Calculations on the (100) surface of Ba2MgF6 (I4/mmm) (4.0 Å thick layer) with HSE12s+SOC yield a calculated band-gap energy of 8.71 eV.

Calculations on ordered SrScAgTe1.5Se1.5 (Amm2) with r²SCAN+rVV10 (remark: doubtful: it includes the strain energy of another functional's geometry) yield a ΔH_mix relative to SrScAgTe3 (Cmcm) and SrScAgSe3 (Cmcm) of 17.14 meV per atom.

Calculations on Mn substituting for Ti (14-fold site) in Ti6CoGa2 (P-62m) (16.7% Mn) with r²SCAN (remark: doubtful: a missing or small moment may come from starting with too little spin, or none) yield a lattice parameter a of 7.070 Å, a unit cell dimension c of 3.135 Å, an average nearest-neighbor distance at the 2-coordinate dopant site of 2.464 Å and a change in cell volume per atom of -4.757 %.

Calculations on the (100) surface of Ruddlesden-Popper Ba2SnO4 (10.4 Å thick layer) with HSE06 yield a calculated lowest direct band-gap energy E_dir of 3.662 eV.